DFT results

Cu self-diffusion in bulk fcc Cu; RPBE (remark: the same calculation in r2SCAN missed its lab check); activation energy including any defect formation: 1.69 eV
Cr migration in bulk fcc Au; DFT (PBEsol) (remark: the same calculation in r2SCAN missed its lab check); activation energy including any defect formation: 1.60 eV
Mo self-diffusion along the coincidence interface of Mo(110) with N-terminated wurtzite AlN(000-1), 6:5 surface unit cells, twist angle 19.5°, in-plane strain in AlN of 1.4% and -0.6%; RPBE (remark: the same calculation in r2SCAN missed its lab check; an idealized interface); activation energy including any defect formation (along [-111]): 1.69 eV; activation energy including any defect formation (along [1-12]): 1.69 eV; activation energy in the easiest direction minus the bulk's: -2.26 eV
Ru self-diffusion along the coincidence interface of Ru(0001) with N-terminated wurtzite AlN(000-1), matched at 4:3 surface cells, rotated by 30°, AlN strained by 0.5% and 0.5%; RPBE (remark: the same calculation in r2SCAN missed its lab check; an idealized interface); activation energy including any defect formation (along [2-1-10]): 2.70 eV; activation energy including any defect formation (along [01-10]): 2.70 eV; activation energy in the easiest direction minus the bulk's: -2.21 eV
N diffusion along the Σ5 (210)[001] symmetric tilt grain boundary in fcc Rh; r2SCAN meta-GGA (remark: this method missed its lab check); activation energy including any defect formation (along [001]): 0.68 eV; activation energy including any defect formation (along [1-20]): 0.91 eV; activation energy in the easiest direction minus the bulk's: -0.56 eV; activation energy in the easiest direction minus the bulk's, plus the segregation energy: -1.74 eV
self-diffusion in the molybdenum crystal lattice; DFT (PBEsol) (remark: the same calculation in r2SCAN missed its lab check); activation energy including any defect formation: 4.23 eV
F migration in bulk fcc Al; RPBE (remark: the same calculation in r2SCAN missed its lab check); activation energy including any defect formation: 0.71 eV
Ir self-diffusion along the coincidence interface of Ir(111) with two sheets of graphene, graphene strained by -0.5% and -0.5% to fit a 13:16 surface-cell match at 13.9° rotation; RPBE+D4 (remark: the same calculation in r2SCAN missed its lab check; an idealized interface); activation energy including any defect formation (along [-101]): 2.32 eV; activation energy including any defect formation (along [1-21]): 2.32 eV; activation energy in the easiest direction minus the bulk's: -3.07 eV
Rh self-diffusion along the coincidence interface of Rh(111) with Ta-terminated WC-type TaN(0001), 16:13 surface unit cells, twist angle 13.9°, in-plane strain in TaN of 1.5% and 1.5%; RPBE (remark: the same calculation in r2SCAN missed its lab check; an idealized interface); activation energy including any defect formation (along [-101]): 2.51 eV; activation energy including any defect formation (along [1-21]): 2.51 eV; activation energy in the easiest direction minus the bulk's: -0.93 eV
diffusive transport of Cl in a bulk bcc W matrix; RPBE (remark: the same calculation in r2SCAN missed its lab check); activation energy including any defect formation: 3.87 eV
self-diffusion of silver along the Σ5 (210)[001] symmetric tilt boundary in fcc silver; RPBE (remark: the same calculation in r2SCAN missed its lab check); activation energy including any defect formation (along [001]): 0.46 eV
self-diffusion in the ruthenium crystal lattice; RPBE+D4 (remark: the same calculation in r2SCAN missed its lab check); activation energy including any defect formation: 5.71 eV